Calculated properties

Crystal; Symmetry; Theory; Bulk modulus [GPa]
HfNbAg2Ge4; P4mm, no. 99; r2SCAN; 127
AgPdF4; P21/c; r2SCAN; 61
CsLiS; P4/nmm, no. 129; r2SCAN+rVV10; 26
Pd2Au3Bi2; P-1, no. 2; r2SCAN; 95
RhTe6Br3; R-3c, no. 167; r2SCAN+rVV10; 23
YPt4Al; Cmmm, no. 65; r2SCAN; 186
ordered Cs0.25Rb0.75Br; Cmmm, no. 65; r2SCAN+rVV10; 15
CaPd2Al3; P6/mmm, no. 191; r2SCAN; 106
YSc2Pt2In3; Amm2, no. 38; r2SCAN; 96
C9H14N3O10S3Sm; P-1, no. 2; r2SCAN+rVV10; 24
antiperovskite Fe3PdN; -; r2SCAN; 206
Sc3Si5; P-62m, no. 189; r2SCAN; 102
Au2TeSe; Cm; r2SCAN+rVV10; 31
arsenopyrite-type rhodium diphosphide; P21/c, no. 14; r2SCAN; 181
Cs2N2F; C2/m, no. 12; r2SCAN+rVV10; 22
Bi2FePd3O8; P-1; r2SCAN+U; 107
Ba2InO3Br; P4/nmm, no. 129; r2SCAN; 56
Pt5ZnGa2; Cmmm, no. 65; r2SCAN; 218
ordered BeTe0.5S0.5; I-42d, no. 122; r2SCAN; 75
K2PbP4O12; I-4, no. 82; r2SCAN; 29
CaNiGe2; Cmcm, no. 63; r2SCAN; 85
MnCoGa2; P4/mmm; r2SCAN; 117
Zr5Sn3P; P63/mcm, no. 193; r2SCAN; 117
Cu2NiV3(PO4)6; P1; r2SCAN+U; 133